- alpha-gallium(III) oxide, Li_{i}, charge state +1: PBEsol Li–O distance to the 6 nearest O neighbors 2.02 angstrom, spring constant along the Li–O axis for each of the 6 nearest O atoms 0.6 eV/Å², Li–Ga distance to the 2 nearest Ga neighbors 2.23 angstrom, spring constant along the Li–Ga axis for each of the 2 nearest Ga atoms 5.6 eV/Å²
- c-indium(III) oxide, Li_{In}, C2 site of the In sublattice, net charge -2: r²SCAN Li–O distance to the 2 nearest O neighbors 2.06 angstrom, interatomic distance r(Li–O) to the 3rd through 4th closest O atoms 2.35 angstrom, lithium–oxygen separation for the 5th to 6th closest neighbouring oxygen atoms 2.44 angstrom